DFT results

| Compound | Space group | Case | Functional | Result | lab value |
|---|---|---|---|---|---|
| In2GaAl2P5 | R3m | -1% biaxial strain in the (10-10) plane | DFT (PBEsol) | hole mass (harmonic mean over directions) 0.248 m_e; energy relative to the unstrained cell 2.118 meV/atom; mean in-plane stress, positive in tension -1.530 GPa | - |
| monoclinic Ga4AlAs5 | Cm, monoclinic | - | HSE06@PBE | calculated smallest direct gap 1.140 eV | Al0.2Ga0.8As (alloy, F-43m): band gap 1.76 eV (film, low temperature, -400 mV bias, photocurrent onset) |
| orthorhombic CsCaI2Br | Pmmm, orthorhombic | -2% biaxial strain in the (001) plane | DFT (r2SCAN) | calculated band gap 4.39 eV | - |
| FeCo | Pm-3m | on the lattice of TiCo | PBE+SOC | net moment 2.36 μB per atom | unstrained FeCo (Pm-3m): saturation moment per atom 2.5 μB (0 K) |
| B1 niobium carbide | - | - | DFT-LDA | density of states within about 0.2 eV of the Fermi level 0.372 states/eV per atom; mean Fermi velocity 7.998 10⁵ m/s | - |
| VNiSi | F-43m | on the lattice of TaNiSi | DFT-LDA | density of states within about 0.2 eV of the Fermi level 1.433 states/eV per atom; mean Fermi velocity 1.237 10⁵ m/s; spin polarisation near the Fermi level 81.29 %; largest spin moment on one atom 0.763 μB | - |
| orthorhombic Ag2Hg2Cl3Br | Pmm2, orthorhombic | - | LDA+U | density of states within about 0.2 eV of the Fermi level 0.132 states/eV per atom | - |
| tetragonal MgCd4S5 | I-4m2, tetragonal | - | PET-OMat-S (machine-learned potential) | volume 25.5 Å³ per atom | - |